Experimentally, ZnS (β, zincblende, F-43m) has a band gap of 3.84 eV. When ZnS (space group P63/mmc) is calculated with PBEsol+D3(BJ), the computed bandgap is 0.30 eV.

We ran LDA (VWN) on orthorhombic Zr2CaBaO6 (space group Cmmm) (remark: doubtful: it includes the strain energy of another functional's geometry) and found that its E − E(P4/mmm, form 1) is -32.59 meV/atom.

We ran PBE on tetragonal TiSi2N4 (space group I-42d) and found that its lattice parameter along the a axis is 6.763 Å, its unit-cell parameter c is 6.553 Å, its calculated density is 3.546 g/cm3 and its average nearest-neighbor distance ⟨dNN⟩ is 1.786 Å.

When TiGeSi2O8 (space group Immm) is calculated with r2SCAN, the CBM effective mass is 1.15 m_0.